When Ag$_3$Cl$_6$In$_2$Li (C2, No. 5) is calculated with DFT-PBEsol (remark: doubtful: the cell and its end members may not have kept one structure), the Li$_2$InCl$_3$–Ag$_2$InCl$_3$ mixing energy (Immm endmembers as reference) is 3.230 meV atom⁻¹.
When AgCl$_3$InLi (Imm2, No. 44) is calculated with DFT-r2SCAN (remark: doubtful: the cell and its end members may not have kept one structure), the Li$_2$InCl$_3$–Ag$_2$InCl$_3$ mixing energy (Immm endmembers as reference) is 4.643 meV atom⁻¹.